| Formula | Case | Method | Remark | Result |
|---|---|---|---|---|
| gas-phase silylation Ti(N(CH3)2)3Cp + SiH4 → Ti(N(CH3)2)3(SiH3) + CpH | - | ωB97X-D3(BJ) | - | entropy of the singlet transition state relative to the separated reactants at 298 K and 1 bar -149.5 J/(mol K); ZPE correction to the singlet barrier height measured from the isolated reactants -1.5 kJ/mol |
| the gas-phase silylation RhCl(CO)2 + SiH4 → Rh(SiH3)(CO)2 + HCl | - | ωB97X-D3(BJ) | - | entropy of the singlet transition state relative to the separated reactants at 298 K and 1 bar -140.8 J/(mol K); ZPE correction to the singlet barrier height measured from the isolated reactants -3.5 kJ/mol |
| gas-phase reaction Si(CH3)2(N(CH3)2)2 + HOSiH2OSiH2OH → Si(CH3)2(N(CH3)2)(OSiH2OSiH2OH) + HN(CH3)2 | second reactant: a molecular model of a pair of neighbouring silanols; surface modeled: silica | ωB97X-D3(BJ) | - | entropy of the singlet transition state relative to the separated reactants at 298 K and 1 bar -230.1 J/(mol K); ZPE correction to the singlet barrier height measured from the isolated reactants 17.6 kJ/mol |
| the gas-phase protolysis Si(CH3)3(N(CH3)2) + N2H4 → Si(CH3)2(N(CH3)2)(NHNH2) + CH4 | - | ωB97X-D3(BJ) | - | entropy of the singlet transition state relative to the separated reactants at 298 K and 1 bar -185.8 J/(mol K); ZPE correction to the singlet barrier height measured from the isolated reactants -2.7 kJ/mol |
| gas-phase formation of NbBr4I and HBr from NbBr5 and HI by protonolysis | - | ωB97X-D3(BJ) | - | entropy of the singlet transition state relative to the separated reactants at 298 K and 1 bar -146.7 J/(mol K); ZPE correction to the singlet barrier height measured from the isolated reactants -3.4 kJ/mol |
| gas-phase reaction Ru(chd)(CO)2 + Si(CH3)(OSiH3)3 → Ru(Si(OSiH3)3)(CH3)(chd)(CO)2 | second reactant: a molecular model of a methyl; surface modeled: a low-k organosilicate; chd: 1,3-cyclohexadiene | ωB97X-D3(BJ) | - | entropy of the singlet transition state relative to the separated reactants at 298 K and 1 bar -217.3 J/(mol K); ZPE correction to the singlet barrier height measured from the isolated reactants 4.1 kJ/mol |
| formation of SiH(CH3)2(N(CH3)2) and AlH2(CH3) by gas-phase ligand metathesis of Si(CH3)3(N(CH3)2) with AlH3 | - | ωB97X-D3(BJ) | - | entropy of the singlet transition state relative to the separated reactants at 298 K and 1 bar -194.1 J/(mol K); ZPE correction to the singlet barrier height measured from the isolated reactants 17.8 kJ/mol |
| the gas-phase ligand exchange ReCl5 + Si2H6 → ReHCl4 + SiH3SiH2Cl | - | ωB97X-D3(BJ) | - | transition-state entropy relative to the separated reactants at 298 K and 1 bar for the triplet pathway -158.9 J/(mol K); ZPE term in the triplet-channel enthalpy barrier referenced to infinitely separated reactants 6.0 kJ/mol |
| the gas-phase protolysis Ir(acac)(CO)2 + N2H4 → Ir(NH2NH)(CO)2 + Hacac | Hacac: acetylacetone (enol), acac: acetylacetonate | ωB97X-D3(BJ) | - | entropy of the singlet transition state relative to the separated reactants at 298 K and 1 bar -161.9 J/(mol K); ZPE correction to the singlet barrier height measured from the isolated reactants 0.2 kJ/mol |
| abstraction WOF4(g) + H(g) → WOF3(g) + HF(g) | - | ωB97X-D3(BJ) | - | entropy change from separated reactants to the transition state on the doublet potential energy surface at 298 K and 1 bar -80.0 J/(mol K); zero-point energy of the doublet transition state relative to the separated reactants 4.2 kJ/mol |
| the gas-phase addition WO2Cl2 + N2H4 → WO(NH2NH)(OH)Cl2 | - | ωB97X-D3(BJ) | - | entropy of the singlet transition state relative to the separated reactants at 298 K and 1 bar -180.4 J/(mol K); ZPE correction to the singlet barrier height measured from the isolated reactants -4.0 kJ/mol |
| gas-phase ligand-exchange reaction MoO2F2 + SiH2Cl2 → MoH(O)2F + SiHCl2F | - | ωB97X-D3(BJ) | - | entropy of the singlet transition state relative to the separated reactants at 298 K and 1 bar -174.0 J/(mol K); ZPE correction to the singlet barrier height measured from the isolated reactants 4.9 kJ/mol |
| gas-phase silyl group transfer between SiHCl3 and Si2H6 producing SiH3SiHCl2 and SiH3Cl | - | ωB97X-D3(BJ) | - | entropy of the singlet transition state relative to the separated reactants at 298 K and 1 bar -167.3 J/(mol K); ZPE correction to the singlet barrier height measured from the isolated reactants 7.2 kJ/mol |
| gas-phase oxidative addition Ir(EtCp) + CH3OH → IrH(CH3O)(EtCp) | - | ωB97X-D3(BJ) | - | entropy of the singlet transition state relative to the separated reactants at 298 K and 1 bar -187.5 J/(mol K); ZPE correction to the singlet barrier height measured from the isolated reactants -5.0 kJ/mol |
| gas-phase ligand-exchange reaction PtF6 + AlCl3 → PtClF5 + AlCl2F | - | ωB97X-D3(BJ) | - | transition-state entropy relative to the separated reactants at 298 K and 1 bar for the triplet pathway -155.1 J/(mol K); ZPE term in the triplet-channel enthalpy barrier referenced to infinitely separated reactants 1.2 kJ/mol |
| gas-phase silyl group transfer between Ga(CH3)3 and SiHCl3 producing Ga(SiCl3)(CH3)2 and CH4 | - | ωB97X-D3(BJ) | - | entropy of the singlet transition state relative to the separated reactants at 298 K and 1 bar -161.6 J/(mol K); ZPE correction to the singlet barrier height measured from the isolated reactants 0.2 kJ/mol |
| gas-phase oxidative addition Ru(cymene) + HI → RuH(cymene)I | cymene: p-cymene | ωB97X-D3(BJ) (ωB97X-V for some structures) | - | transition-state entropy relative to the separated reactants at 298 K and 1 bar for the triplet pathway -131.5 J/(mol K); ZPE term in the triplet-channel enthalpy barrier referenced to infinitely separated reactants 3.1 kJ/mol |
| gas-phase oxidative addition CoCp(CO) + CH3OH → CoH(CH3O)Cp(CO) | - | ωB97X-D3(BJ) | - | transition-state entropy relative to the separated reactants at 298 K and 1 bar for the triplet pathway -153.8 J/(mol K); ZPE term in the triplet-channel enthalpy barrier referenced to infinitely separated reactants -11.4 kJ/mol |
| gas-phase reaction CH3CH2OH + Si(OH)(OSiH3)3 → H2O + Si(OSiH3)3(OCH2CH3) | second reactant: a molecular model of a lone silanol; surface modeled: silica | ωB97X-D3(BJ) | - | entropy of the singlet transition state relative to the separated reactants at 298 K and 1 bar -229.2 J/(mol K); ZPE correction to the singlet barrier height measured from the isolated reactants 2.6 kJ/mol |
| the gas-phase protolysis MoF6 + HN(CH3)2 → Mo(N(CH3)2)F5 + HF | - | ωB97X-D3(BJ) | - | entropy of the singlet transition state relative to the separated reactants at 298 K and 1 bar -168.9 J/(mol K); ZPE correction to the singlet barrier height measured from the isolated reactants 0.8 kJ/mol |
| gas-phase ligand-exchange reaction TaF5 + SiH2I2 → TaF4I + SiH2FI | - | ωB97X-D3(BJ) | - | entropy of the singlet transition state relative to the separated reactants at 298 K and 1 bar -172.3 J/(mol K); ZPE correction to the singlet barrier height measured from the isolated reactants 3.2 kJ/mol |
| gas-phase formation of Ti(HCOO)I3 and HI from TiI4 and HCOOH by protonolysis | - | ωB97X-D3(BJ) | - | entropy of the singlet transition state relative to the separated reactants at 298 K and 1 bar -150.2 J/(mol K); ZPE correction to the singlet barrier height measured from the isolated reactants -12.3 kJ/mol |
| the gas-phase reaction Ru(C2H5)Cp(CO)2 + SiH(NH2)3 → RuH(C2H5)(CO)2 + Si(NH2)3(cyclo[CHCHCHCHCH]) | second reactant: a molecular model of a hydride on nitride; surface modeled: silicon nitride | ωB97X-D3(BJ) | another of the model's groups binds in the highest saddle, which may lie too low | entropy of the singlet transition state relative to the separated reactants at 298 K and 1 bar -208.2 J/(mol K); ZPE correction to the singlet barrier height measured from the isolated reactants 5.3 kJ/mol |
| gas-phase formation of MoO2(CH3O)F and HF from MoO2F2 and CH3OH by protonolysis | - | ωB97X-D3(BJ) | - | entropy of the singlet transition state relative to the separated reactants at 298 K and 1 bar -159.5 J/(mol K); ZPE correction to the singlet barrier height measured from the isolated reactants -3.8 kJ/mol |
| gas-phase abstraction Ru(CH2CHCHCH2)(PhEt) + OH → Ru(cyclo[C(CHCH3)CHCHCHCHCH])(CH2CHCHCH2) + H2O | PhEt: ethylbenzene | ωB97X-D3(BJ) | - | entropy change from separated reactants to the transition state on the doublet potential energy surface at 298 K and 1 bar -149.0 J/(mol K); zero-point energy of the doublet transition state relative to the separated reactants -3.5 kJ/mol |
| gas-phase silyl group transfer between ScBr3 and Si2H6 producing Sc(SiH3)Br2 and SiH3Br | - | ωB97X-D3(BJ) | - | entropy of the singlet transition state relative to the separated reactants at 298 K and 1 bar -162.0 J/(mol K); ZPE correction to the singlet barrier height measured from the isolated reactants 4.2 kJ/mol |
| bimolecular oxidative-addition reaction between RhCl(CO)2(g) and HI(g) producing RhHClI(CO)2(g) | - | ωB97X-D3(BJ) | - | entropy of the singlet transition state relative to the separated reactants at 298 K and 1 bar -139.4 J/(mol K); ZPE correction to the singlet barrier height measured from the isolated reactants 1.8 kJ/mol |
| bimolecular oxidative-addition reaction between Ru(C6H6)(g) and H2O(g) producing RuH(C6H6)(OH)(g) | - | ωB97X-D3(BJ) (ωB97X-V for some structures) | - | transition-state entropy relative to the separated reactants at 298 K and 1 bar for the triplet pathway -119.0 J/(mol K); ZPE term in the triplet-channel enthalpy barrier referenced to infinitely separated reactants -5.2 kJ/mol |
| gas-phase abstraction Rh(Me-amd)(CO)2 + OH → Rh(CH3NC(CH2)NCH3)(CO)2 + H2O | Me-amd: N,N'-dimethylacetamidinate | ωB97X-D3(BJ) | - | entropy change from separated reactants to the transition state on the doublet potential energy surface at 298 K and 1 bar -184.2 J/(mol K); zero-point energy of the doublet transition state relative to the separated reactants 2.2 kJ/mol |
| gas-phase protolysis Ir(Me-amd)(CO)2 + N2H4 → Ir(NH2NH)(CO)2 + HMe-amd | HMe-amd: N,N'-dimethylacetamidine, Me-amd: N,N'-dimethylacetamidinate | ωB97X-D3(BJ) | - | entropy of the singlet transition state relative to the separated reactants at 298 K and 1 bar -191.0 J/(mol K); ZPE correction to the singlet barrier height measured from the isolated reactants -2.1 kJ/mol |
| gas-phase ligand exchange Ti(N(CH3)2)4 + Al(CH3)3 → Ti(N(CH3)2)3(CH3) + Al(N(CH3)2)(CH3)2 | - | ωB97X-D3(BJ) | - | entropy of the singlet transition state relative to the separated reactants at 298 K and 1 bar -212.3 J/(mol K); ZPE correction to the singlet barrier height measured from the isolated reactants 10.2 kJ/mol |
| IrCl3 + SiH3 → IrCl2 + SiH3Cl (abstraction, gas phase) | - | ωB97X-D3(BJ) | - | activation entropy at 298 K and 1 bar (from separated reactants, quartet path) -154.0 J/(mol K); zero-point contribution to the activation enthalpy (from separated reactants, quartet path) 11.0 kJ/mol |